Calculated properties

r2SCAN meta-GGA gives a neutral Ga vacancy in Zr5Ga2Sb in Fmmm (32-atom cell, from the pure elements) a formation energy E_f of 2.96 eV. HSE06 hybrid DFT predicts that the neutral V_Hg defect (next to 4 Te) in Hg₃Cd₃SeTe₅ in P1, triclinic (relative to the pure elements, supercell of 24 atoms) (remark: doubtful: it includes the strain energy of another functional's geometry) has a formation energy E_f of 2.47 eV. optPBE-vdW predicts that a neutral H interstitial in SnGe5Si8 in R3m (42-atom cell, from the pure elements) (remark: doubtful: it includes the strain energy of another functional's geometry) has a formation energy E_f of 1.28 eV. optB88-vdW gives the neutral Ca_Na defect in InCa₃Na₃P₄ in P6₃mc, hexagonal (relative to the pure elements, supercell of 44 atoms) (remark: doubtful: it includes the strain energy of another functional's geometry) a formation energy E_f of -0.40 eV. MACE-MPA-0 (machine-learned potential) gives the neutral V_Nb defect in Nb₂SnBaO₈ in P1̄, triclinic (relative to the pure elements, supercell of 36 atoms) a formation energy E_f of 11.87 eV. optB88-vdW gives the neutral V_S defect (site 5 of 6) in Zn₇S₆Se in Cm, monoclinic (relative to the pure elements, supercell of 28 atoms) (remark: doubtful: it includes the strain energy of another functional's geometry) a formation energy E_f of 3.60 eV. SevenNet-l3i5+D3(BJ) (machine-learned potential) predicts that the neutral In_Te defect (site 2 of 3) in In₈Te₃Se₃S₂ in Pm, monoclinic (relative to the pure elements, supercell of 32 atoms) has a formation energy E_f of 1.34 eV. DFT (PBEsol) gives the neutral V_Si defect (3-fold site) in Cu₄Sc₃Si₄ in C2/m, monoclinic (relative to the pure elements, supercell of 33 atoms) a formation energy E_f of 3.10 eV.